With DFT-HSE06, we obtain for orthorhombic In2S2Te [Immm] (cell parameters taken from Lu2S2Te) a theoretical energy gap of 0.3 eV.

With DFT-r2SCAN, we obtain for Sc2YAl2N5 [R3m] an average volume per atom of 11 Å^3/atom.

Calculations on SnGe5N8 [F-43m] with DFT (LDA) yield an average volume per atom of 10 Å^3/atom.

Calculations on hexagonal Al3Zr2Hf2 [P6/mmm] with BLYP yield a DOS within ~0.2 eV of E_F of 0.546 states/eV per atom.